First-principles data

At the r2SCAN meta-GGA level, Sc2TiO5 [Pnma] shows a rms displacement at 298 K (O, a) of 0.088 Å, a rms displacement at 298 K (O, b) of 0.089 Å and a rms displacement at 298 K (O, c) of 0.100 Å.
According to r²SCAN+U, LaMnSbO6 [P312] has a rms displacement at 298 K (O, c) of 0.088 Å and a rms displacement at 298 K (O, perpendicular to c) of 0.083 Å.
According to r²SCAN+U, GaSnMoO6 [P42nm] has a rms displacement at 298 K (O, c) of 0.063 Å and a rms displacement at 298 K (O, perpendicular to c) of 0.073 Å.
At the r2SCAN meta-GGA level, BiSc2RuO8 [Cmmm] shows a rms displacement at 298 K (Ru, a) of 0.057 Å, a rms displacement at 298 K (Ru, b) of 0.054 Å, a rms displacement at 298 K (Ru, c) of 0.048 Å, a rms displacement at 298 K (O, a) of 0.082 Å, a rms displacement at 298 K (O, b) of 0.089 Å and a rms displacement at 298 K (O, c) of 0.072 Å.
According to r²SCAN+U, CoMnSc2O6 [P21/c] has a rms displacement at 298 K (Co, a) of 0.066 Å, a rms displacement at 298 K (Co, b) of 0.060 Å, a rms displacement at 298 K (Co, c) of 0.064 Å, a rms displacement at 298 K (Mn, a) of 0.054 Å, a rms displacement at 298 K (Mn, b) of 0.053 Å and a rms displacement at 298 K (Mn, c) of 0.057 Å.
At the r²SCAN+U level, SrVO3 [P21/m] shows a rms displacement at 298 K (O, a) of 0.103 Å, a rms displacement at 298 K (O, b) of 0.083 Å and a rms displacement at 298 K (O, c) of 0.104 Å.
At the r2SCAN meta-GGA level, KNaZnO2 [C2/c] shows a rms displacement at 298 K (Zn, a) of 0.095 Å, a rms displacement at 298 K (Zn, b) of 0.107 Å, a rms displacement at 298 K (Zn, c) of 0.089 Å, a rms displacement at 298 K (O, a) of 0.116 Å, a rms displacement at 298 K (O, b) of 0.124 Å and a rms displacement at 298 K (O, c) of 0.102 Å.
At the r2SCAN meta-GGA level, Ruddlesden-Popper Ca3Ru2O7 shows a rms displacement at 298 K (O, a) of 0.084 Å, a rms displacement at 298 K (O, b) of 0.084 Å and a rms displacement at 298 K (O, c) of 0.084 Å.
According to r2SCAN meta-GGA, Y3HfN4 [Cmmm] has a rms displacement at 298 K (Y, a) of 0.055 Å, a rms displacement at 298 K (Y, b) of 0.055 Å, a rms displacement at 298 K (Y, c) of 0.054 Å, a rms displacement at 298 K (Hf, a) of 0.056 Å, a rms displacement at 298 K (Hf, b) of 0.056 Å and a rms displacement at 298 K (Hf, c) of 0.060 Å.
According to r2SCAN meta-GGA, K2PaF7 [C2/c] has a rms displacement at 298 K (K, a) of 0.127 Å, a rms displacement at 298 K (K, b) of 0.134 Å, a rms displacement at 298 K (K, c) of 0.156 Å, a rms displacement at 298 K (Pa, a) of 0.096 Å, a rms displacement at 298 K (Pa, b) of 0.099 Å and a rms displacement at 298 K (Pa, c) of 0.094 Å.
At the r²SCAN+rVV10 level, Ca2MgBiSb [Cmc21] shows a rms displacement at 298 K (Ca, a) of 0.111 Å, a rms displacement at 298 K (Ca, b) of 0.119 Å, a rms displacement at 298 K (Ca, c) of 0.150 Å, a rms displacement at 298 K (Mg, a) of 0.105 Å, a rms displacement at 298 K (Mg, b) of 0.117 Å and a rms displacement at 298 K (Mg, c) of 0.127 Å.
According to r2SCAN meta-GGA, dolomite-type SrSn(BO3)2 has a rms displacement at 298 K (Sr, c) of 0.080 Å, a rms displacement at 298 K (Sr, perpendicular to c) of 0.091 Å, a rms displacement at 298 K (Sn, c) of 0.075 Å, a rms displacement at 298 K (Sn, perpendicular to c) of 0.060 Å, a rms displacement at 298 K (B, c) of 0.085 Å and a rms displacement at 298 K (B, perpendicular to c) of 0.071 Å.
According to r²SCAN+U, Cu2InCrO4 [P-3m1] has a rms displacement at 298 K (O, c) of 0.068 Å and a rms displacement at 298 K (O, perpendicular to c) of 0.078 Å.
At the r2SCAN meta-GGA level, NdRh4B4 [P42/nmc] shows a rms displacement at 298 K (Nd, c) of 0.062 Å, a rms displacement at 298 K (Nd, perpendicular to c) of 0.068 Å, a rms displacement at 298 K (Rh, c) of 0.067 Å, a rms displacement at 298 K (Rh, perpendicular to c) of 0.066 Å, a rms displacement at 298 K (B, c) of 0.084 Å and a rms displacement at 298 K (B, perpendicular to c) of 0.080 Å.
At the r²SCAN+rVV10 level, Sr2ZnBiAs [P21/m] shows a rms displacement at 298 K (Bi, a) of 0.124 Å, a rms displacement at 298 K (Bi, b) of 0.099 Å, a rms displacement at 298 K (Bi, c) of 0.127 Å, a rms displacement at 298 K (As, a) of 0.115 Å, a rms displacement at 298 K (As, b) of 0.103 Å and a rms displacement at 298 K (As, c) of 0.118 Å.
According to r²SCAN+U, CoTeO4 [P21/c] has a rms displacement at 298 K (O, a) of 0.075 Å, a rms displacement at 298 K (O, b) of 0.080 Å and a rms displacement at 298 K (O, c) of 0.076 Å.
According to r2SCAN meta-GGA, TeO3 [Pnna] has a rms displacement at 298 K (Te, a) of 0.061 Å, a rms displacement at 298 K (Te, b) of 0.073 Å, a rms displacement at 298 K (Te, c) of 0.062 Å, a rms displacement at 298 K (O, a) of 0.080 Å, a rms displacement at 298 K (O, b) of 0.092 Å and a rms displacement at 298 K (O, c) of 0.087 Å.
According to r²SCAN+U+rVV10, KMnBr3 [Pnma] has a rms displacement at 298 K (Br, a) of 0.137 Å, a rms displacement at 298 K (Br, b) of 0.129 Å and a rms displacement at 298 K (Br, c) of 0.133 Å.
According to r2SCAN meta-GGA, β-Ca2SiO4 has a rms displacement at 298 K (O, a) of 0.091 Å, a rms displacement at 298 K (O, b) of 0.089 Å and a rms displacement at 298 K (O, c) of 0.096 Å.
According to r2SCAN meta-GGA, LaYCu2O2Se2 [P4mm] has a rms displacement at 298 K (La, c) of 0.086 Å, a rms displacement at 298 K (La, perpendicular to c) of 0.072 Å, a rms displacement at 298 K (Y, c) of 0.083 Å, a rms displacement at 298 K (Y, perpendicular to c) of 0.078 Å, a rms displacement at 298 K (Cu, c) of 0.142 Å and a rms displacement at 298 K (Cu, perpendicular to c) of 0.156 Å.
According to r²SCAN+rVV10, CsMnAs [P4/nmm] has a rms displacement at 298 K (Cs, c) of 0.123 Å, a rms displacement at 298 K (Cs, perpendicular to c) of 0.130 Å, a rms displacement at 298 K (Mn, c) of 0.113 Å, a rms displacement at 298 K (Mn, perpendicular to c) of 0.099 Å, a rms displacement at 298 K (As, c) of 0.115 Å and a rms displacement at 298 K (As, perpendicular to c) of 0.095 Å.
At the r2SCAN meta-GGA level, Zn2GeSiN4 [I-42m] shows a rms displacement at 298 K (N, c) of 0.062 Å and a rms displacement at 298 K (N, perpendicular to c) of 0.061 Å.
At the r²SCAN+rVV10 level, LiZnPSe4 [I-4] shows a rms displacement at 298 K (Li, c) of 0.189 Å, a rms displacement at 298 K (Li, perpendicular to c) of 0.149 Å, a rms displacement at 298 K (Zn, c) of 0.135 Å, a rms displacement at 298 K (Zn, perpendicular to c) of 0.128 Å, a rms displacement at 298 K (P, c) of 0.107 Å and a rms displacement at 298 K (P, perpendicular to c) of 0.108 Å.
At the r2SCAN meta-GGA level, gamma-BiB3O6 shows a rms displacement at 298 K (O, a) of 0.065 Å, a rms displacement at 298 K (O, b) of 0.073 Å and a rms displacement at 298 K (O, c) of 0.071 Å.
According to r2SCAN meta-GGA, Ta2Ir2GaSb [I-42d] has a rms displacement at 298 K (Sb, c) of 0.059 Å and a rms displacement at 298 K (Sb, perpendicular to c) of 0.058 Å.
At the r²SCAN+rVV10 level, Ag2HgSiTe4 [I-42m] shows a rms displacement at 298 K (Te, c) of 0.140 Å and a rms displacement at 298 K (Te, perpendicular to c) of 0.145 Å.
According to r²SCAN+rVV10, CdGa2SnAs4 [I-42m] has a rms displacement at 298 K (As, c) of 0.096 Å and a rms displacement at 298 K (As, perpendicular to c) of 0.096 Å.
At the r2SCAN meta-GGA level, Ba2Si3O8 [P21/c] shows a rms displacement at 298 K (O, a) of 0.115 Å, a rms displacement at 298 K (O, b) of 0.110 Å and a rms displacement at 298 K (O, c) of 0.104 Å.
According to r2SCAN meta-GGA, CaCu2S2 [P-3m1] has a rms displacement at 298 K (Ca, c) of 0.092 Å, a rms displacement at 298 K (Ca, perpendicular to c) of 0.088 Å, a rms displacement at 298 K (Cu, c) of 0.125 Å, a rms displacement at 298 K (Cu, perpendicular to c) of 0.129 Å, a rms displacement at 298 K (S, c) of 0.086 Å and a rms displacement at 298 K (S, perpendicular to c) of 0.086 Å.
According to r2SCAN meta-GGA, BaGe2O5 [Cmce] has a rms displacement at 298 K (O, a) of 0.076 Å, a rms displacement at 298 K (O, b) of 0.074 Å and a rms displacement at 298 K (O, c) of 0.081 Å.
According to r²SCAN+U, Rb2NaMnF6 [I4/mmm] has a rms displacement at 298 K (Rb, c) of 0.119 Å, a rms displacement at 298 K (Rb, perpendicular to c) of 0.118 Å, a rms displacement at 298 K (Na, c) of 0.100 Å, a rms displacement at 298 K (Na, perpendicular to c) of 0.105 Å, a rms displacement at 298 K (Mn, c) of 0.087 Å and a rms displacement at 298 K (Mn, perpendicular to c) of 0.084 Å.
At the r2SCAN meta-GGA level, Y2Be2GeO7 [P-421m] shows a rms displacement at 298 K (O, c) of 0.070 Å and a rms displacement at 298 K (O, perpendicular to c) of 0.077 Å.